formula; method; remark; adsorption energy from the free atom (negative if bound) [eV]
adsorbed Al monomer on compressively strained Ru(0001) (3%, biaxial); DFT-PBEsol; the same calculation in r2SCAN+rVV10 missed its lab check on metal adatoms; -4.229
single Co adatom on the Cu(111) surface whose outermost layer is one-quarter Pb; RPBE; "the same calculation in r2SCAN+rVV10 missed its lab check on metal adatoms; the added element's arrangement is assumed"; -2.592
isolated W adatom on Al(111) under 3% biaxial tensile strain; RPBE; "the same calculation in r2SCAN+rVV10 missed its lab check on metal adatoms; functionals disagree on its spin"; -4.256
Ga_1 on Zn(0001); RPBE; the same calculation in r2SCAN+rVV10 missed its lab check on metal adatoms; -1.471